Simulation summary

| Compound | Space group | Method | Remark | Energy of mixing from PbZr3O7 and PbHf3O7 in the P21/m structure [meV/atom] |
|---|---|---|---|---|
| Pb2Hf5ZrO14 | Pm, No. 6 | r2SCAN50 | doubtful: it includes the strain energy of another functional's geometry | -0.122 |